Computed values

Task: estimate the r2SCAN meta-GGA result for a neutral oxygen monovacancy (next to 1 Nb and 1 Ta) in ordered KTa0.75Nb0.25O3 in Im-3m, #229 (40-atom simulation cell, with respect to the elemental phases).
Answer: energy of formation 6.20 eV

Q: What does MACE-MPA-0 (machine-learned potential) give for the (001) surface of Co4Ni5 in I4/mmm (3.5 Å film)?
A: The specific surface energy is 2.33 J/m^2.

Task: estimate the r2SCAN meta-GGA result for the (001) surface of TiV3 in Cmcm (8.4 Å film).
Answer: E_vac − E_F 4.55 eV

Q: What does HSE06 hybrid DFT give for the (010) surface of Sc2CuSe in Cmcm, #63 (film 10.5 angstroms in thickness) (remark: doubtful: it includes the strain energy of another functional's geometry)?
A: The specific surface energy is 0.32 J/m^2.

Q: What does SevenNet-0 (machine-learned potential) give for Ta2Nb2CN3 in P-3m1?
A: The E_form is -0.85 eV per atom.

Task: estimate the SevenNet-l3i5 (machine-learned potential) result for the (001) surface of YZr5In6 in Immm, #71 (film 6.7 angstroms in thickness).
Answer: specific surface energy 1.11 J/m^2

Q: What does rev-vdW-DF2 give for MnS2 in P63mc, #186?
A: The a is 3.296 Å, the c-axis lattice parameter is 11.10 Å, the density is 3.787 g cm⁻³, the mean nearest-neighbour (NN) spacing is 2.321 Å and the avg. interlayer spacing is 5.550 Å.
In experiments on MnS2 (pyrite, Pa-3), the density is 3.4816 g/cm³ (301 K, X-ray diffraction).

Task: estimate the r2SCAN+D3(BJ)-ATM result for the (100) surface of KLiZnTe2 in I-4m2 (17.3 Å film).
Answer: specific surface energy 0.50 J/m^2

Task: estimate the HSE12 result for Pt5NiP in P4/mmm, #123 (remark: not the ground state; doubtful).
Answer: electronic density of states near the Fermi level (within about 0.4 eV) 0.496 states/eV per atom

Q: What does DFT (PBEsol) give for WCo in P-1, #2?
A: The electronic density of states near the Fermi level (within about 0.4 eV) is 0.892 states/eV per atom.

Task: estimate the SevenNet-l3i5 (machine-learned potential) result for a neutral S-on-Sn antisite (site 2 of 2) in Ta2Sn2S7Se in P3m1 (48-atom cell, from the pure elements) (remark: doubtful: it includes the strain energy of another functional's geometry).
Answer: energy of formation 3.25 eV

Q: What does HSE12 give for a molybdenum atom occupying a cobalt lattice site in Ta2Co in I4/mcm, #140 (substituted fraction x = 1/8) (remark: doubtful: the cell isn't fully relaxed)?
A: The electronic density of states near the Fermi level (within about 0.4 eV) is 0.569 states/eV per atom.

Task: estimate the PBE0@PBE result for a neutral Zn-on-Te antisite (next to 1 Cd and 3 Zn) in CdZnTe2 in R3m (under -3% of biaxial strain in the (0001) plane ({111} on the underlying cubic axes), 28-atom cell).
Answer: calculated largest E_g near the Fermi energy 1.383 eV and calculated energy separation between the highest filled and lowest empty states 1.383 eV

Q: What does HSE06 hybrid DFT give for P substituting for C in PbCO2Cl in C2/m (1 in 8) (remark: doubtful: the cell's symmetry or starting geometry may have kept it from a lower structure)?
A: The substitution energy is 0.56 eV.

Q: What does r2SCAN meta-GGA give for the (110) surface of Fe3Co2Ni in P4mm, #99 (film 5.2 angstroms in thickness) (remark: doubtful: it includes the strain energy of another functional's geometry)?
A: The specific surface energy is 2.36 J/m^2.

Q: What does DFT (PBEsol) give for Zr2Te in C2/m, #12?
A: The electronic density of states near the Fermi level (within about 0.4 eV) is 0.866 states/eV per atom.